DFT results

## wurtzite Al0.75Sc0.25N doped with 12.5% Lu on the cation sites, stress-free, one quasi-random Al30Sc12Lu6N48 cell, single domain
r²SCAN results
remark: not checked against measurements
piezoelectric coefficient e33: 2.54 C/m2
piezoelectric coefficient e31: -0.75 C/m2
piezoelectric coefficient e15: -0.22 C/m2
piezoelectric modulus e31,f of a laterally clamped film: -2.38 C/m2

## Mg-Zr co-doped wurtzite GaN with 8.33% Mg and 8.33% Zr on the cation sites, (0001) film at -2% biaxial strain, one quasi-random Ga40Mg4Zr4N48 cell, single domain
GGA-PBEsol results
remark: not checked against measurements
piezoelectric coefficient e33: 0.90 C/m2
piezoelectric coefficient e31: -0.66 C/m2
piezoelectric coefficient e15: -0.42 C/m2
piezoelectric modulus e31,f of a laterally clamped film: -0.95 C/m2

## wurtzite GaN doped with 8.33% Sc on the cation sites, (0001) film at 0% biaxial strain, one quasi-random Ga44Sc4N48 cell, single domain
LDA results
remark: not checked against measurements
piezoelectric coefficient e33: 1.02 C/m2
piezoelectric coefficient e31: -0.49 C/m2
piezoelectric coefficient e15: -0.31 C/m2
piezoelectric modulus e31,f of a laterally clamped film: -0.81 C/m2

## wurtzite Al0.67Sc0.33N doped with 4.17% La on the cation sites, stress-free, one quasi-random Al30Sc16La2N48 cell, single domain
GGA-PBEsol results
remark: not checked against measurements
piezoelectric coefficient e33: 2.64 C/m2
piezoelectric coefficient e31: -0.71 C/m2
piezoelectric coefficient e15: -0.34 C/m2
piezoelectric modulus e31,f of a laterally clamped film: -2.51 C/m2

## Zn-Zr co-doped wurtzite GaN with 8.33% Zn and 8.33% Zr on the cation sites, stress-free, one quasi-random Ga40Zn4Zr4N48 cell, single domain
r2SCAN+rVV10 results
remark: not checked against measurements
piezoelectric coefficient e33: 1.20 C/m2
piezoelectric coefficient e31: -0.51 C/m2
piezoelectric coefficient e15: -0.31 C/m2
piezoelectric modulus e31,f of a laterally clamped film: -0.90 C/m2

## B-Gd co-doped wurtzite AlN with 8.33% B and 8.33% Gd on the cation sites, stress-free, one quasi-random Al40B4Gd4N48 cell, single domain
LDA results
remark: not checked against measurements
piezoelectric coefficient e33: 1.74 C/m2
piezoelectric coefficient e31: -0.57 C/m2
piezoelectric coefficient e15: -0.42 C/m2
piezoelectric modulus e31,f of a laterally clamped film: -1.23 C/m2

## wurtzite GaN doped with 33.3% Y on the cation sites, (0001) film at -2% biaxial strain, one quasi-random Ga32Y16N48 cell, single domain
GGA-PBEsol results
remark: not checked against measurements
piezoelectric coefficient e33: 1.31 C/m2
piezoelectric coefficient e31: -0.74 C/m2
piezoelectric coefficient e15: -0.55 C/m2
piezoelectric modulus e31,f of a laterally clamped film: -1.42 C/m2

## wurtzite-phase ZnO, (0001) film at -2% biaxial strain, single domain
LDA results
remark: not checked against measurements
piezoelectric coefficient e33: 1.11 C/m2
piezoelectric coefficient e31: -0.84 C/m2
piezoelectric coefficient e15: -0.62 C/m2
piezoelectric modulus e31,f of a laterally clamped film: -1.37 C/m2

## polar orthorhombic (Pca21) Hf0.5Zr0.5O2 with La on 6.25% of the cation sites and Ta on 6.25% of the cation sites, stress-free, one quasi-random Hf14Zr14La2Ta2O64 cell, single domain, axis 1 the long one and 3 along the polarization as counted from fluorite
r2SCAN+rVV10 results
remark: not checked against measurements
piezoelectric coefficient e33: -1.72 C/m2
piezoelectric coefficient e31: -1.89 C/m2
piezoelectric coefficient e32: -1.64 C/m2
piezoelectric coefficient e15: -0.27 C/m2
piezoelectric coefficient e24: 0.71 C/m2

## Be-Zr co-doped wurtzite AlN with 4.17% Be and 4.17% Zr on the cation sites, stress-free, one quasi-random Al44Be2Zr2N48 cell, single domain
HSE results
remark: not checked against measurements
piezoelectric coefficient e33: 1.69 C/m2
piezoelectric coefficient e31: -0.60 C/m2
piezoelectric coefficient e15: -0.30 C/m2
piezoelectric modulus e31,f of a laterally clamped film: -1.16 C/m2

## HfO2:Tm (Pca2₁, 12.5% cation-site substitution, 3.12% of O sites vacant for charge balance), stress-free, one quasi-random Hf28Tm4O62 cell, single domain, axis 1 the long one and 3 along the polarization as counted from fluorite
LDA results
remark: not checked against measurements
piezoelectric coefficient e33: -0.76 C/m2
piezoelectric coefficient e31: 0.35 C/m2
piezoelectric coefficient e32: -0.96 C/m2
piezoelectric coefficient e15: 0.34 C/m2
piezoelectric coefficient e24: 0.80 C/m2

## polar orthorhombic (Pca21) Hf0.5Zr0.5O2 with Gd on 6.25% of the cation sites, Ga on 6.25% of the cation sites and compensating vacancies on 3.12% of the O sites, stress-free, one quasi-random Hf14Zr14Gd2Ga2O62 cell, single domain, axis 1 the long one and 3 along the polarization as counted from fluorite
LDA results
remark: not checked against measurements
piezoelectric coefficient e33: -1.48 C/m2
piezoelectric coefficient e31: -0.09 C/m2
piezoelectric coefficient e32: -1.15 C/m2
piezoelectric coefficient e15: 0.08 C/m2
piezoelectric coefficient e24: 0.82 C/m2